Computed values

19H-SiC by r2SCAN meta-GGA => shear modulus G 202 GPa, modulus of elasticity 469 GPa [observed: SiC (phase not stated): shear modulus 200 GPa (ceramic), Young's modulus 470 GPa (platelets)]